Computed values

According to DFT (r2SCAN), GdMgPd2 (space group Fm-3m) has a largest atomic moment of 7.06 μB, a magnetisation of 0.00 T, a size of the spin polarisation at Fermi level of 0.0 % and a lead of parallel spins over the best other order of -6 meV per magnetic atom.